First-principles data

LAK predicts that 1T-PdTe2 has an electronic density of states near the Fermi level (within about 0.4 eV) of 0.405 states/eV per atom.
PBE+D3(BJ) gives Cu replacing Pd (CuPd) in PdS2 in Pbca (1 in 8) an electronic density of states near the Fermi level (within about 0.4 eV) of 0.343 states/eV per atom.
r2SCAN predicts that a neutral Ge monovacancy (VGe) (next to 4 Si) in SnGeSi in P3m1 (24-atom cell) has an electronic density of states near the Fermi level (within about 0.4 eV) of 0.179 states/eV per atom.
r2SCAN predicts that a neutral Hf vacancy (site 2 of 2) in Hf4TiN5 in I4/mmm (50-atom cell) has an electronic density of states near the Fermi level (within about 0.4 eV) of 0.282 states/eV per atom.
PBE gives Cu substituting for Ni in CoNiAl2 in P2/m (12.5% Cu) an electronic density of states near the Fermi level (within about 0.4 eV) of 0.720 states/eV per atom, a spin polarization near the Fermi level of -32.16 % and a maximum local spin moment of 0.710 Bohr magnetons.
r2SCAN predicts that Ag substituting for Ru in RuPt in R-3m (under +1% of biaxial strain in the (0001) plane ({111} on the underlying cubic axes), 1 in 16) has an electronic density of states near the Fermi level (within about 0.4 eV) of 1.195 states/eV per atom.
PBE gives Ga replacing Si (GaSi) (8-fold site) in ScYbSi2 in Amm2 (under +0.75% of biaxial strain in the (100) plane (on the ordered crystal's own axes), 12.5% Ga) an electronic density of states near the Fermi level (within about 0.4 eV) of 0.599 states/eV per atom.
MS2 predicts that ordered W0.5Mo0.5 in Ama2 has an electronic density of states near the Fermi level (within about 0.4 eV) of 0.509 states/eV per atom.
PW91 gives Sb replacing Sn (SbSn) in a sheet of SnTiSe4 (25% Sb) an electronic density of states near the Fermi level (within about 0.4 eV) of 0.276 states/eV per atom.
PBEsol gives Sc replacing Nb (ScNb) in MoNbSe3Te in P3m1 (1 in 4) (remark: doubtful: the average over energy may be far from the value at the Fermi level itself, and can even change the other way) an electronic density of states near the Fermi level (within about 0.4 eV) of 0.377 states/eV per atom.
r2SCAN+rVV10 gives Mo in Im-3m an electronic density of states near the Fermi level (within about 0.4 eV) of 0.632 states/eV per atom.
PBE predicts that CrZrHfN3 in P3m1 has an electronic density of states near the Fermi level (within about 0.4 eV) of 0.302 states/eV per atom and a maximum local spin moment of 1.857 Bohr magnetons.